1. Sr₃Cu₂Sc₂O₅S₂ in I4/mmm: B3LYP heat of formation -2.68 eV per atom